Computed values

Task: estimate the r2SCAN+U result for titanium vanadium molybdenum oxide (TiV₂MoO₁₀) (#75).
Answer: theoretical min. direct gap 1.75 eV

Task: estimate the the study of a defect (r2SCAN+rVV10, against HSE06's band edges, with one trapped carrier's self-interaction removed) result for Ge on As's site in LiAl7As6S2 (Pmc21).
Answer: defect formation energy E_f (EF at midgap, most favorable chemical potentials) 0.29 eV

Task: estimate the DFT-r2SCAN result for neodymium copper nickel oxide (NdCu₃Ni₄O₁₂) (#71).
Answer: mean atomic volume 10.0 Å³ per atom

Q: What does DFT-r2SCAN give for Ag₁₄Hg₆TcSi₇O₂₈ (#5)?
A: The enthalpy of formation is -1.25 eV per atom.

Task: estimate the DFT-r2SCAN result for the (001) surface of LuTa2C3 (Immm).
Answer: γ_surf 1.46 J m⁻²

Task: estimate the DFT-HSE06 result for indium gallium aluminum oxide (InGaAl₂O₆) (#15).
Answer: total magnetic moment per atom 0.00 Bohr magnetons per atom

Q: What does DFT-r2SCAN give for manganese tin oxide (Mn₂SnO₆) (#60)?
A: The total magnetic moment per atom is 0.00 Bohr magnetons per atom.

Task: estimate the a learned potential, on a structure that the potential relaxed and DFT didn't result for tungsten cobalt silicide (W₁₈Co₁₀Si₁₁) (#5).
Answer: mean atomic volume of the structure optimised with a machine-learned potential and not with DFT 12.83 Å³ per atom, MLIP formation energy (MLIP-relaxed structure, no DFT relaxation) -0.234 eV per atom and machine-learned force field energy above the hull of competing phases (MLFF-optimised geometry, not optimised by DFT) 74 meV atom⁻¹

Task: estimate the DFT-r2SCAN result for the (010) surface of Co2SiP (P21/c) (no spin) (remark: perhaps lowered by a distortion).
Answer: γ_surf 1.92 J m⁻²

Q: What does a learned potential, on slabs that it relaxed and DFT didn't give for strontium ruthenium molybdenum oxide (Sr₂RuMoO₈) (#82)?
A: The mean surface energy γ of the equilibrium morphology (slabs relaxed by ML force field, not by DFT) is 0.66 J m⁻², the area fraction of the dominant facet family in the Wulff shape (MLIP-relaxed slabs, no DFT relaxation) is 54 %, the flatness of the Wulff construction from slabs optimized with a machine-learned interatomic potential and not with DFT is 1.17, the elongation of the Wulff polyhedron based on surface slabs relaxed by a machine-learned force field instead of DFT is 1 and the Wulff particle sphericity Ψ (surface slabs relaxed by a machine-learning force field, not DFT) is 0.93.

Task: estimate the DFT-r2SCAN result for magnesium nickel phosphide (MgNiP) (#62).
Answer: mean atomic volume 13.4 Å³ per atom

Task: estimate the DFT-r2SCAN result for SrYScHf₂N₅ (#186).
Answer: enthalpy of formation -1.88 eV per atom

Task: estimate the r2SCAN+rVV10 result for yttrium bismuth sulfide (YBiS₃) (#62).
Answer: mass density 5.24 g cm⁻³, formation energy with respect to competing phases 36 meV atom⁻¹ and E_coh 4.63 eV per atom

Q: What does DFT-r2SCAN give for lithium yttrium telluride (LiYTe₂) (#166)?
A: The total magnetic moment per atom is 0.00 Bohr magnetons per atom.

Task: estimate the DFT-r2SCAN result for the (001) surface of Ta2Si3As (Pmma) (remark: on (001), next to Si).
Answer: final-state energy for H₂ dissociation onto adjacent sites (r2SCAN) -0.98 eV

Task: estimate the DFT-r2SCAN result for a sulvanite Cu₃VS₄(100) slab (another cut) (remark: may be polar).
Answer: γ_surf 0.72 J m⁻²